DFT results

* Ga₃ScO₆ in #146: HSE06 computed energy gap 5.13 eV
* Ag₄Ca₃I₁₀ in #2: r2SCAN density ρ 4.62 g cm⁻³, crystal binding energy relative to isolated atoms 2.89 eV atom⁻¹
* Sc2PtB3C3Bi in R3: r2SCAN density ρ 6.59 g cm⁻³, crystal binding energy relative to isolated atoms 6.22 eV atom⁻¹
* LaSiO in #166: LDA G-modulus 56 GPa, modulus of elasticity in tension 141 GPa
* GaNb₁₂Ge₃ in #202: r2SCAN (remark: the magnetic order is undecided) net magnetization 0.11 μB/atom
* IrSb in P63/mmc: G0W0 from r2SCAN G0W0 quasiparticle lifetime of electrons 2 eV above the Fermi level 9.1 fs, G0W0 electron inelastic scattering length at 2 eV 7.4 nm, G0W0 electron inelastic scattering length at 5 eV 2.3 nm, quasihole lifetime at 2 eV from one-shot GW 6.8 fs, hole λ_inel (2 eV, G₀W₀) 2.0 nm
* Cd₃YBaLiSb₄ in #11, temperature: 600, bands: hse06, doping: 19: r2SCAN's bands fitted to HSE06's (with spin-orbit coupling) HSE06+SOC band gap of the bands used (negative for band overlap) 0.31 eV
* rhenium monocarbide in #221: r2SCAN density ρ 14.23 g cm⁻³, crystal binding energy relative to isolated atoms 6.99 eV atom⁻¹, Fermi-level density of states 0.427 per eV per atom
* Al₆Hf₅C₉ in #166: r2SCAN net magnetization 0.00 μB/atom
* LaAuO2 in R-3m: r2SCAN formation energy -2.37 eV atom⁻¹
* BiInAuAs in #164: optB86b-vdW V/N 34.1 A^3/atom
* Nb2BAs in P63/mmc, spin-orbit: if heavy: phonons alone in r2SCAN, at 300 K ρph(300 K) from r2SCAN with any SOC correction 32.01 μΩ cm, r2SCAN electron mean free path at room temperature, including any spin-orbit correction 8.7 nm